Simulation summary

formula, symmetry, case, theory, remark, result
β-Si₃N₄ (0001) surface without adsorbates, -, "C atom (in C2F2; bonded to F and C, and to N of the surface) of reacted hexafluorobutadiene (split into C2F3 (on N and Si), C2F2 (on N and Si) and F (on Si)), adsorbed at a surface density of 0.67 × 10¹⁴ per cm²", r2SCAN+rVV10, "the surface is metastable, as it has a lower form; other products may be lower", carbon–fluorine bond length 1.34 Å; d_C-C 1.35 Å; adsorbate–surface C–N bond length 1.38 Å; height above the topmost non-hydrogen atom of the adsorbate-free surface 0.9 Å
dissociation of adsorbed Si₂H₆ into 2 SiH₃* on Si-terminated tetragonal MoSi₂(112) precovered with 16.9 F atoms nm⁻², -, surface cell area 1.24 nm², harmonic transition-state theory on rev-vdW-DF2, "this method missed its lab check on clean surfaces' barriers; the layer has a lower arrangement that the search missed; the surface itself rearranges; the layer rearranges into a higher form than its reference, and a lower one may exist; may include a further rebuilding of the surface; only an estimate, as no saddle converged", "log10 of the reactive sticking coefficient at 300 °C, neglecting site blocking by the layer -34.1"
clean m-HfO₂(-111), -, "surface Hf atom (bonded to 6 O, and to N of the adsorbate; 0.8 Å below the adsorbate-free surface's top heavy atom; one of 2 alike) beside intact adsorbed Zr(NMe2)4, adsorbed at a surface density of 0.76 × 10¹⁴ per cm²", r2SCAN+rVV10, -, d_min(Hf–O) 2.06 Å; longest Hf–O bond 2.35 Å; r(Hf_surf–N_ads) 2.28 Å
monoclinic ZrO₂, "P2₁/c, No. 14", "C_O–Ga_Zr complex, charge 0, spin 1/2, on the O site with 3 Zr at a mean 2.09 Å, about C1 symmetry, nucleus: Zr with 7 O at 2.05 to 2.30 Å and 1 C at 2.76 Å, 2.76 Å from the atom with the most spin", PBEsol on HSE06 geometries, this charge is never the stable one; the isotropic part is numerically unsure by about 3 MHz; the isotropic part lacks core polarization, ⁹¹Zr isotropic hyperfine coupling constant 10.2 MHz
amorphous gallium-zinc oxide (1:5 Ga:Zn), -, metal with a share of the trapped electrons at an O vacancy holding one H (charge -1; with two electrons trapped on metals), HSE06 ΔSCF on r2SCAN geometries, "not checked against measurements; a learned potential made the glass; without the cell's charged background, about 0.2 eV higher per unit of positive charge; some sites may ionize in a larger cell; some sites aren't minima in HSE06; most sites are probably less stable than at charge +1", "site-averaged Zn 2p CLS (31 Zn sites, site BE minus mean Zn BE in the defect-free film) -0.14 eV; lowest Zn 2p binding energy shift among 31 Zn sites with respect to the Zn average in the defect-free film -0.79 eV; Zn 2p core-level binding energy shift relative to the Zn average in the defect-free film (maximum over 31 sites where the atom is Zn) 0.54 eV; ΔE_B(Zn 2p) relative to the Zn average in the defect-free film (mean of the 3 sites coordinated to 2 O) -0.01 eV; ΔBE(Zn 2p) vs. the defect-free film's Zn mean, avg. of the 6 sites bonded to 2 O + 1 H 0.13 eV; ΔE_B(Zn 2p) relative to the Zn average in the defect-free film (mean of the 19 sites coordinated to 3 O) -0.25 eV"
protonolysis reaction AlH(CH₃)₂(g) + H₂O₂(g) → AlH(CH₃)(OOH)(g) + CH₄(g), -, -, transition-state theory with Eckart tunneling on r2SCAN-D4//ωB97X-D3(BJ), "the same calculation in ωB97M-V missed its lab check on rates; overstated, as the saddle lies below the reactants", common logarithm of the high-pressure limiting rate coefficient in cm³ molecule⁻¹ s⁻¹ at 100 °C -11.0; common logarithm of the high-pressure limiting rate coefficient in cm³ molecule⁻¹ s⁻¹ at 200 °C -11.6; common logarithm of the high-pressure limiting rate coefficient in cm³ molecule⁻¹ s⁻¹ at 300 °C -12.0; common logarithm of the high-pressure limiting rate coefficient in cm³ molecule⁻¹ s⁻¹ at 400 °C -12.2
amorphous SiO2 of low density, -, one NO molecule, r2SCAN+rVV10, not checked against measurements; the glass is a bond-switching model; the search can miss sites where the gas takes an electron or reacts, "E_sol (most stable site, vs. free gas, < 0 if bound, median of 5 cells) -0.31 eV; ZPE-corrected solution energy at the most stable site (relative to the free gas, negative if bound, median of 5 cells) -0.29 eV"
Si(111) whose top-layer Si atoms each carry one H, -, "etch step (*Si)2Si(OH)2 + OH(g) → (*Si)Si(OH)3 + *Si• (OH• breaking the Si-Si back bond; once the site has reacted with 1 H2O), 1.15 nm² surface cell", RPBE//r2SCAN+rVV10, not checked against measurements; the path was followed in a higher electronic state, E(product) − E(separated reactants) -2.49 eV